hexagonal Tm-Pd-In compound TmPdIn in P6̄2m was studied in r2SCAN, where its formation energy equals -0.90 eV/atom.
orthorhombic lanthanum gold germanide (La₃Au₄Ge₄) in Immm was studied in PBEsol, where its formation energy equals -0.79 eV/atom.
The (110) facet of orthorhombic lanthanum rhodium germanide (LaRhGe₂) in Cmcm was studied in r2SCAN, where its surface energy equals 1.21 J/m².
HfO2: polar orthorhombic HfO2 with 1 La and 1 Zr added, and 2 Hf and 1 O removed, in charge state −2, structure 47eea9 was studied in PBEsol, where its E_rel (start = 0) equals -0.47 eV.